{"compound": "tetragonal HfSiO4", "space_group": "I41/amd", "system": "substitutional Ru on the Hf site (RuHf)", "method": "DFT-r2SCAN", "minimum Ru–O interatomic distance in charge state +2 [Å]": 1.96, "magnitude of the Ru displacement from its lattice site for defect charge +2 [Å]": 0.15, "minimum Ru–O interatomic distance in charge state +1 [Å]": 2.00, "magnitude of the Ru displacement from its lattice site for defect charge +1 [Å]": 0.28, "minimum Ru–O interatomic distance in charge state -1 [Å]": 2.17, "magnitude of the Ru displacement from its lattice site for defect charge -1 [Å]": 0.00}